Q: What does r²SCAN give for Zr2Rh2BiSb in Pm?
A: The Zr 4d orbital occupancy per atom is 2.9, the band center ε_4d − E_VBM of occupied Zr states is -2.11 eV, the Rh 4d orbital occupancy per atom is 8.4, the band center ε_4d − E_VBM of occupied Rh states is -2.68 eV, the Bi 6s orbital occupancy per atom is 1.6 and the band center ε_6s − E_VBM of occupied Bi states is -11.43 eV.

Task: estimate the r2SCAN+rVV10 result for C26H22N4O10Zn2 in P-1.
Answer: C 2p orbital occupancy per atom 2.6, band center ε_2p − E_VBM of occupied C states -5.28 eV, O 2p orbital occupancy per atom 4.7 and band center ε_2p − E_VBM of occupied O states -3.79 eV

Task: estimate the r²SCAN result for Cr2Rh9Zn in P4/mmm.
Answer: Cr 3d orbital occupancy per atom 4.9, Cr 3d-band center vs. EF (occupied states) -2.38 eV, Rh 4d orbital occupancy per atom 8.2, Rh 4d-band center vs. EF (occupied states) -2.92 eV, Zn 3d orbital occupancy per atom 10 and Zn 3d-band center vs. EF (occupied states) -7.10 eV

Q: What does r2SCAN+rVV10 give for C18H8F16I2N4 in P-1?
A: The I 5p orbital occupancy per atom is 4.9, the band center ε_5p − E_VBM of occupied I states is -1.02 eV, the F 2p orbital occupancy per atom is 5.2 and the band center ε_2p − E_VBM of occupied F states is -6.27 eV.

Q: What does r²SCAN give for Y8ZnAl2 in C2/m?
A: The Y 4d orbital occupancy per atom is 2.1, the Y 4d-band center vs. EF (occupied states) is -1.20 eV, the Zn 3d orbital occupancy per atom is 9.9, the Zn 3d-band center vs. EF (occupied states) is -7.23 eV, the Al 3p orbital occupancy per atom is 2.5 and the Al 3p-band center vs. EF (occupied states) is -1.68 eV.

Q: What does r²SCAN give for CrMnIr6 in P-6m2?
A: The Cr 3d orbital occupancy per atom is 5.0, the Cr 3d-band center vs. EF (occupied states) is -2.52 eV, the Mn 3d orbital occupancy per atom is 5.6, the Mn 3d-band center vs. EF (occupied states) is -2.81 eV, the Ir 5d orbital occupancy per atom is 7.9 and the Ir 5d-band center vs. EF (occupied states) is -3.82 eV.

Task: estimate the r²SCAN result for In5Ga5Sn in P-6m2.
Answer: In 5s orbital occupancy per atom 1.4, In 5s-band center vs. EF (occupied states) -4.29 eV, In 5p orbital occupancy per atom 1.5, In 5p-band center vs. EF (occupied states) -3.84 eV, Ga 4s orbital occupancy per atom 1.2 and Ga 4s-band center vs. EF (occupied states) -5.60 eV

Task: estimate the r2SCAN+U result for SrCeTi2O6 in I-42m.
Answer: O 2p orbital occupancy per atom 5.0 and O 2p-band center vs. EF (occupied states) -5.64 eV

Task: estimate the r2SCAN+rVV10 result for KTl2TaSe4 in I-42m.
Answer: K 3p orbital occupancy per atom 6.0, band center ε_3p − E_VBM of occupied K states -13.30 eV, Tl 6s orbital occupancy per atom 1.9, band center ε_6s − E_VBM of occupied Tl states -4.01 eV, Tl 6p orbital occupancy per atom 1.0 and Ta 5d orbital occupancy per atom 3.7

Task: estimate the r²SCAN result for AgAu7Ga2Sn2 in I4/mmm.
Answer: Ga 4p orbital occupancy per atom 2.0, Ga 4p-band center vs. EF (occupied states) -3.47 eV, Sn 5s orbital occupancy per atom 1.7, Sn 5s-band center vs. EF (occupied states) -6.88 eV, Sn 5p orbital occupancy per atom 2.4 and Sn 5p-band center vs. EF (occupied states) -3.29 eV

Task: estimate the r2SCAN+rVV10 result for RuIrSb6 in C2/m.
Answer: Ru 4d orbital occupancy per atom 7.7, Ru 4d-band center vs. EF (occupied states) -1.75 eV, Ir 5d orbital occupancy per atom 8.2, Ir 5d-band center vs. EF (occupied states) -2.60 eV, Sb 5s orbital occupancy per atom 1.7 and Sb 5s-band center vs. EF (occupied states) -8.99 eV

Q: What does r2SCAN+rVV10 give for C10H18MnN2O8 in P21/c?
A: The C 2p orbital occupancy per atom is 2.6, the band center ε_2p − E_VBM of occupied C states is -7.01 eV, the O 2p orbital occupancy per atom is 4.8 and the band center ε_2p − E_VBM of occupied O states is -5.44 eV.

Task: estimate the r²SCAN result for Ni2PdSb in Pmmn.
Answer: Ni 3d orbital occupancy per atom 9.0, Ni 3d-band center vs. EF (occupied states) -1.70 eV, Pd 4d orbital occupancy per atom 9.4, Pd 4d-band center vs. EF (occupied states) -3.41 eV, Sb 5s orbital occupancy per atom 1.6 and Sb 5s-band center vs. EF (occupied states) -10.85 eV

Task: estimate the r²SCAN result for Hf3Al in P63/mmc.
Answer: Hf 5d orbital occupancy per atom 3.1, Hf 5d-band center vs. EF (occupied states) -1.61 eV, Al 3p orbital occupancy per atom 2.3 and Al 3p-band center vs. EF (occupied states) -2.55 eV

Q: What does r2SCAN+rVV10 give for RbZnSnCl5 in C2/c?
A: The Rb 4p orbital occupancy per atom is 6.0, the band center ε_4p − E_VBM of occupied Rb states is -9.98 eV, the Zn 3d orbital occupancy per atom is 10, the band center ε_3d − E_VBM of occupied Zn states is -6.39 eV, the Sn 5s orbital occupancy per atom is 2.0 and the band center ε_5s − E_VBM of occupied Sn states is -4.71 eV.

Task: estimate the r²SCAN result for Mg2IrAl in P63/mmc.
Answer: Ir 5d orbital occupancy per atom 8.5, Ir 5d-band center vs. EF (occupied states) -2.69 eV, Al 3p orbital occupancy per atom 2.7 and Al 3p-band center vs. EF (occupied states) -3.17 eV